V<sub>2</sub>AuS<sub>4</sub> (Imm2), (1 0 0)-oriented surface, d<sub>slab</sub> = 6.3 Å
functional: WC
mean density of states in a window of roughly ±0.2 eV centred on E<sub>F</sub>: 0.380 states/eV per atom

Hf5Ru4Co (P4/mmm), (101) surface, 6.3 Å film
functional: hybrid DFT (HSE06)
mean density of states in a window of roughly ±0.2 eV centred on E<sub>F</sub>: 0.432 states/eV per atom

PdCu<sub>2</sub>Al (F-43m), (1 1 0)-oriented surface, d<sub>slab</sub> = 6.3 Å
functional: vdW-DF-cx
remark: doubtful
mean density of states in a window of roughly ±0.2 eV centred on E<sub>F</sub>: 0.438 states/eV per atom

YScSe<sub>2</sub> (R3m), (11-20)-oriented surface, d<sub>slab</sub> = 9.6 Å
functional: r2SCAN+SOC
mean density of states in a window of roughly ±0.2 eV centred on E<sub>F</sub>: 0.589 states/eV per atom